First-principles data

r2SCAN meta-GGA run on a-InGaZnO (In:Ga:Zn = 2:3:1) with one O atom replaced by F, O site originally coordinated by two Ga (1.85, 2.02 Å) and one In (2.09 Å), Fermi level at the CBM, referenced to ½F2 and ½O2 (remark: a learned potential made the glass; not checked against measurements; one site in one model) finished: defect formation energy E^f[X^q] for q = +1 = -1.76 eV